- Au2PtMg3 (P4/mmm, No. 123): HISS average DOS within approximately ±0.2 eV of the Fermi level 0.247 states/eV per atom
- InBSb2 (P-4m2, No. 115), -0.8% axial strain in the [001] direction: DFT (PBEsol) average DOS within approximately ±0.2 eV of the Fermi level 0.127 states/eV per atom, strain energy 0.373 meV per atom, uniaxial stress (tension positive) -0.595 GPa
- ZnAg5Sr (I-4m2, No. 119): HSE12s average DOS within approximately ±0.2 eV of the Fermi level 0.379 states/eV per atom
- Zn5Ag (P4/mmm), on the lattice of Au5Ag: HSE12s average DOS within approximately ±0.2 eV of the Fermi level 0.295 states/eV per atom
- YZn3 (Pm-3m): WC average DOS within approximately ±0.2 eV of the Fermi level 0.797 states/eV per atom, ⟨vF⟩ 4.905 10⁵ m/s
- V4CN3 (P2/m, No. 10), in the Nb4CN3 lattice: DFT-LDA average DOS within approximately ±0.2 eV of the Fermi level 0.779 states/eV per atom
- CoMn (Pmma, No. 51), P = 8 GPa: DFT (PBEsol) average DOS within approximately ±0.2 eV of the Fermi level 0.935 states/eV per atom, ⟨vF⟩ 2.891 10⁵ m/s
- MnTiBa2Se6 (P-3m1, No. 164), ε_biax = +2.25% in the (0001) plane: r2SCAN meta-GGA (remark: not the ground state) average DOS within approximately ±0.2 eV of the Fermi level 0.188 states/eV per atom, spin polarisation in the vicinity of the Fermi level 28.19 %, maximum local spin moment 3.278 Bohr magnetons, strain energy 7.141 meV per atom, average in-plane stress (σxx + σyy)/2 (tensile > 0) 1.872 GPa